Computed values

[r2SCAN] Pt impurity at the Ni site of the NiGe(101)/Ge(111) heterointerface, 1.79×10¹⁴ per cm² (remark: an idealized interface; this method failed its lab check): electron barrier height = 0.22 eV, hole Schottky barrier height = 0.14 eV
[r²SCAN+rVV10 with HSE06 band edges] FeRh(100)/Ba3P4(100) (remark: this method failed a lab check: a barrier's change between two metals on one substrate): n-type barrier height = 0.53 eV, p-type barrier height = 0.54 eV